Calculated properties

## RbGaSbH [P3m1]
hybrid DFT (HSE06) results
computed least direct gap: 1.44 eV
computed band gap with spin-orbit coupling: 1.23 eV
computed least direct gap with spin-orbit coupling: 1.23 eV

## LiZr3Se6 [P-3m1]
r2SCAN+rVV10 results
states at the Fermi level: 0.29 per eV per atom